Compound	Symmetry	Case	Functional	Result	lab value
La2NiSe2S2	I4/mmm	neutral S vacancy	r2SCAN	energy of a vacancy of the most electronegative element 2.07 eV; change of the net moment by a vacancy 0.00 μB	-
2H-germanium carbide	-	-	HSE06	calculated band gap 3.2 eV	-
CoAl5Te3O18	P321	(11-20) slab, ISPIN = 1	r2SCAN	surface energy 1.8 J/m²	-
anti-ThCr2Si2-type Gd2BiO2	-	-	r2SCAN	volume 21 Å³ per atom	-
Al5SbTe2	I-42m	-	r2SCAN+rVV10	energy of formation -0.1 eV per atom	-
Li2MgHf6Zr3N12	P-3m1	-	r2SCAN, for the best-conducting or the mean polarisation	energy of the lowest plasmon for the best-conducting or the mean polarisation 1.99 eV	-
AgCuIn2S4	P21	-	r2SCAN	energy of formation -0.6 eV per atom	-
Pb6ZrTe8	Fm-3m	-	r2SCAN, of the electrons alone, at long wavelengths	birefringence 0.000; refractive index 4.272	-
Au3Sn4	R-3m	-	r2SCAN	volume 24 Å³ per atom	-
Sc4SbSeBr4	P2/m	-	r2SCAN	energy of formation -1.7 eV per atom	-
BaBiCuSe3	Pnma	temperature: 300	Boltzmann equation in the hybrid HSE06	mean width of the phonons, as a share of their frequency, at 300 K by the Boltzmann equation in HSE06 9.43 %	-
Zn4BiSb7	P21	-	r2SCAN+rVV10	density 5.88 g/cm³; energy above competing phases 29 meV/atom; cohesive energy 2.43 eV/atom	-
TlYTe4	I4/mcm	-	r2SCAN	energy of formation -0.8 eV per atom	-
Sr4Al6WO16	I-4	(211) surface	r2SCAN	surface energy 1.3 J/m²	-
CaNi8F24	Pm-3	-	r2SCAN	bulk modulus 63 GPa	-
K5Cu2Cd4W4Te8Cl15	R3	-	r2SCAN+rVV10	energy of formation -1.1 eV per atom	-
Ho2CuGe3	P3m1	-	r2SCAN	root-mean-square Fermi velocity 6.91 10⁵ m/s; ratio of the middle to the lowest plasma frequency 2.3	-
RbUSbO6	P41	-	HSE06	calculated band gap 3.5 eV	-
BePt3S4	P42/mmc	-	r2SCAN	volume 18 Å³ per atom	-
pentaniobium trisilicide (Nb5Si3)	I4/mcm	-	r2SCAN with the coupling to phonons	Sommerfeld coefficient γ in r2SCAN, with any correction for spin-orbit coupling 13.67 mJ/(mol K²)	-
Ti2Co2SnSe	P-4m2	-	r2SCAN	shear modulus 80 GPa; Young's modulus 205 GPa	-
Ca2AgBiTe4	P2/m	-	r2SCAN+rVV10	density 6.09 g/cm³; cohesive energy 3.48 eV/atom	-
ErMg2Hg3	P-3m1	(10-10) slab	LDA	work function 4.1 eV	-
CsGaTe2	C2/c	(0 1 0) slab	r2SCAN+rVV10	ionization potential 4.5 eV	-
TmH2	Fm-3m	-	r2SCAN	contrast of the reflectance between polarisations at 555 nm 0 points	-
Cd8SbAsP2I4	P-4	-	HISS	calculated band gap by HISS 1.99 eV	-
sulvanite-type copper vanadium telluride	-	temperature: 300	Boltzmann equation in r2SCAN	mean lattice thermal conductivity at 300 K by the Boltzmann equation in r2SCAN 6.44 W/(m K); lattice thermal conductivity in its worst direction at 300 K by the Boltzmann equation in r2SCAN 6.44 W/(m K); ratio of the best direction's lattice thermal conductivity to the worst's at 300 K by the Boltzmann equation in r2SCAN 1.00; mean width of the phonons, as a share of their frequency, at 300 K by the Boltzmann equation in r2SCAN 0.81 %; share of the lattice thermal conductivity that is tunnelling between modes at 300 K by the Boltzmann equation in r2SCAN 0.78 %	-
NaCu3O4	Pm-3n	double counting: following, bands: r2scan, kelvin: 600	r2SCAN+DMFT at 600 K, paramagnetic, with an assumed rate for phonons	resistivity at 600 K by DMFT 131 μΩ cm	-
RbMn8As4Te2	I4/mmm	-	r2SCAN	largest atomic moment 4.00 μB; magnetisation 0.00 T; size of the spin polarisation at Fermi level 0.00 %; lead of parallel spins over the best other order -337 meV per magnetic atom	-
boron nitride (BN)	Amm2	-	r2SCAN, quasi-harmonic to first order	mean linear thermal expansion at 300 K by r2SCAN 0.6 10⁻⁶/K; mean linear thermal expansion from 300 to 1000 K by r2SCAN 2.5 10⁻⁶/K; mean Grüneisen parameter at 300 K by r2SCAN 0.23; thermal pressure coefficient at 300 K by r2SCAN 0.44 MPa/K	BN (phase not stated): linear thermal expansion coefficient 1.2 10⁻⁶/K
YCuSi	P63/mmc	spin-orbit: if heavy	phonons alone in r2SCAN, at 300 K	phonon-limited resistivity at 300 K in r2SCAN, with any correction for spin-orbit coupling 46.16 μΩ cm; mean free path of electrons at 300 K in r2SCAN, with any correction for spin-orbit coupling 8.4 nm	-
ordered Hf0.5Zr1.5TlC	P3m1	-	r2SCAN	bulk modulus 128 GPa	-